Computed values

Zr3GaN [Cmcm] (-2% uniaxial strain along [001]) was studied in r2SCAN, where its density of states N(E) averaged over approximately EF ± 0.2 eV equals 0.546 states/eV per atom, its strain energy equals 5.374 meV atom⁻¹ and its axial stress under uniaxial loading (tensile positive) equals -4.997 GPa.

Fe4Ag3Pt2 [#44] was studied in r2SCAN, where its density of states N(E) averaged over approximately EF ± 0.2 eV equals 0.620 states/eV per atom, its spin polarisation of the electronic states near the Fermi level equals -60.39 % and its maximum site-projected spin moment equals 3.241 μB.

Within vdW-DF-cx, iron(III) iodide [#148] (in the unit cell of RuI3) is found to have a density of states N(E) averaged over approximately EF ± 0.2 eV of 1.461 states/eV per atom, a spin polarisation of the electronic states near the Fermi level of -20.61 % and a maximum site-projected spin moment of 3.382 μB.

Within r2SCAN, CoPtCu5 [#160] (-1.2% isotropic strain within the (0001) plane) is found to have a density of states N(E) averaged over approximately EF ± 0.2 eV of 0.397 states/eV per atom, a spin polarisation of the electronic states near the Fermi level of -24.70 %, a maximum site-projected spin moment of 1.964 μB, a strain energy of 4.512 meV atom⁻¹ and a mean in-plane stress (negative in compression) of -5.187 GPa.

LuAuSi [#187] (ε_[0001] = +1.5%, uniaxial) was studied in r2SCAN+D4, where its density of states N(E) averaged over approximately EF ± 0.2 eV equals 0.271 states/eV per atom.

Within r2SCAN, MnWC2 [P63/mmc] (remark: doubtful: a missing or small moment may come from starting with too little spin, or none) is found to have a density of states N(E) averaged over approximately EF ± 0.2 eV of 0.448 states/eV per atom, a shear modulus (VRH average) of 277.4 GPa, a VRH-averaged elastic modulus E of 665.8 GPa, a C11 of 682.5 GPa, a C12 of 168.2 GPa and a C13 of 194.9 GPa.

NbSn2 [#139] was studied in TM, where its density of states N(E) averaged over approximately EF ± 0.2 eV equals 0.388 states/eV per atom and its average Fermi velocity equals 5.866 10⁵ m/s.

Co3Cu3Sn2 [#47] was studied in TM, where its density of states N(E) averaged over approximately EF ± 0.2 eV equals 0.769 states/eV per atom, its spin polarisation of the electronic states near the Fermi level equals -36.20 % and its maximum site-projected spin moment equals 1.338 μB.

Mo2SnGe [R3m] was studied in optB88-vdW, where its density of states N(E) averaged over approximately EF ± 0.2 eV equals 0.826 states/eV per atom and its average Fermi velocity equals 3.529 10⁵ m/s.

Within r2SCAN, Rh2Pt3Cu2 [#160] (4 GPa) is found to have a density of states N(E) averaged over approximately EF ± 0.2 eV of 1.190 states/eV per atom.

Within r2SCAN, Mg3La3Pt2Pd [#189] (-1% isotropic strain within the (0001) plane) is found to have a density of states N(E) averaged over approximately EF ± 0.2 eV of 0.722 states/eV per atom, a strain energy of 1.109 meV atom⁻¹ and a mean in-plane stress (negative in compression) of -0.783 GPa.

Within r2SCAN+SOC, Pt6GaGe [#121] (+0.8% isotropic strain within the (001) plane) is found to have a density of states N(E) averaged over approximately EF ± 0.2 eV of 0.531 states/eV per atom.

Y2Ru3Au [#166] was studied in SCAN, where its density of states N(E) averaged over approximately EF ± 0.2 eV equals 0.996 states/eV per atom.

Within optB88-vdW, AgPbSBr [#129] is found to have a density of states N(E) averaged over approximately EF ± 0.2 eV of 0.162 states/eV per atom.

CaCu6Ga2 [#123] (in the unit cell of CaCu6Si2) was studied in BLYP, where its density of states N(E) averaged over approximately EF ± 0.2 eV equals 0.346 states/eV per atom.

Within WC, MgLa2CrO6 [#148] (+1.6% (0001) biaxial strain, out-of-plane dimension fixed) is found to have a density of states N(E) averaged over approximately EF ± 0.2 eV of 0.544 states/eV per atom, a spin polarisation of the electronic states near the Fermi level of 100 % and a maximum site-projected spin moment of 1.751 μB.

Within r2SCAN+SOC, Ta4AlW5 [#123] (-2.4% isotropic strain within the (100) plane) is found to have a density of states N(E) averaged over approximately EF ± 0.2 eV of 0.638 states/eV per atom.

Within LDA+SOC, CoCu [#164] is found to have a density of states N(E) averaged over approximately EF ± 0.2 eV of 0.789 states/eV per atom, a maximum site-projected spin moment of 1.550 μB and a magnitude of the largest atomic orbital magnetic moment of 0.068 μB.

Zr6SiP2 [#189] was studied in HSE06, where its density of states N(E) averaged over approximately EF ± 0.2 eV equals 0.232 states/eV per atom.

BaRhSO6 [#149] was studied in r2SCAN, where its density of states N(E) averaged over approximately EF ± 0.2 eV equals 0.391 states/eV per atom, its spin polarisation of the electronic states near the Fermi level equals -96.19 % and its maximum site-projected spin moment equals 0.509 μB.

Within PBEsol, PdIn5 [P4/mmm] (-1.5% uniaxial strain along [110]) is found to have a density of states N(E) averaged over approximately EF ± 0.2 eV of 0.382 states/eV per atom, a strain energy of 0.815 meV atom⁻¹ and an axial stress under uniaxial loading (tensile positive) of -0.699 GPa.

CaHgGe [#129] was studied in SCAN, where its density of states N(E) averaged over approximately EF ± 0.2 eV equals 0.274 states/eV per atom.

Within r2SCAN, TaMoCo6 [#187] is found to have a density of states N(E) averaged over approximately EF ± 0.2 eV of 0.935 states/eV per atom.

Within LDA, Pd3CuO [#221] is found to have a density of states N(E) averaged over approximately EF ± 0.2 eV of 0.534 states/eV per atom.

Within PBEsol, SrAu3Sn [#129] is found to have a density of states N(E) averaged over approximately EF ± 0.2 eV of 0.435 states/eV per atom, a shear modulus (VRH average) of 19.69 GPa, a VRH-averaged elastic modulus E of 54.26 GPa, a C11 of 80.33 GPa, a C12 of 59.21 GPa and a C13 of 80.71 GPa.

Within HSEsol, Co5Ni3Pt2 [#38] (remark: doubtful: the cells may be in different spin or electronic states, so their differences needn't come from the stated change) is found to have a density of states N(E) averaged over approximately EF ± 0.2 eV of 0.304 states/eV per atom, a spin polarisation of the electronic states near the Fermi level of -28.39 % and a maximum site-projected spin moment of 2.229 μB.

ScFeC2 [Amm2] was studied in PBEsol, where its density of states N(E) averaged over approximately EF ± 0.2 eV equals 0.539 states/eV per atom, its average Fermi velocity equals 2.438 10⁵ m/s, its spin polarisation of the electronic states near the Fermi level equals -22.11 %, its shear modulus (VRH average) equals 99.80 GPa, its VRH-averaged elastic modulus E equals 254.8 GPa and its maximum site-projected spin moment equals 0.808 μB.

Measurements on unstrained Fe0.6Ni0.4 (alloy, Fm-3m) find an ordered moment of 2.44 μB (polycrystal, for Fe, 298 K, disordered, neutron scattering). Fe3Ni2 [#123] (ε_[100] = -0.8%, uniaxial) was studied in PBEsol, where its density of states N(E) averaged over approximately EF ± 0.2 eV equals 0.720 states/eV per atom, its spin polarisation of the electronic states near the Fermi level equals -6.47 %, its maximum site-projected spin moment equals 2.488 μB, its strain energy equals 0.666 meV atom⁻¹ and its axial stress under uniaxial loading (tensile positive) equals -2.877 GPa.

IrCuO4 [#65] was studied in r2SCAN-L, where its density of states N(E) averaged over approximately EF ± 0.2 eV equals 0.529 states/eV per atom, its spin polarisation of the electronic states near the Fermi level equals 29.03 % and its maximum site-projected spin moment equals 0.463 μB.

In experiments on unstrained Ni (fcc, Fm-3m), the ordered moment is 0.6 μB (for Ni, 0 K, neutron diffraction). Within r2SCAN+SOC, hcp Ni [P63/mmc] (+1.5% shear strain between [0001] and [1-100]) is found to have a density of states N(E) averaged over approximately EF ± 0.2 eV of 1.513 states/eV per atom, a maximum site-projected spin moment of 0.718 μB and a magnitude of the largest atomic orbital magnetic moment of 0.053 μB.

Ir8Ge [#139] (+2% isotropic strain within the (110) plane) was studied in PBEsol, where its density of states N(E) averaged over approximately EF ± 0.2 eV equals 1.144 states/eV per atom, its strain energy equals 12.51 meV atom⁻¹ and its mean in-plane stress (negative in compression) equals 7.137 GPa.

UCuSb [P63/mmc] was studied in PBEsol (remark: doubtful: this method may have relaxed the cell to another structure than the given one), where its density of states N(E) averaged over approximately EF ± 0.2 eV equals 1.347 states/eV per atom.